Simulation summary

product complex of the gas-phase ligand exchange Mo((CH3)3CN)2Cl2 + Al(CH3)3 → Mo((CH3)3CN)2(CH3)Cl + Al(CH3)2Cl, multiplicity: singlet
functional: PW6B95-D3(BJ)//ωB97X-D3(BJ)
remark: not checked against measurements
ΔH_298 with respect to the isolated reactants: -152.1 kJ mol⁻¹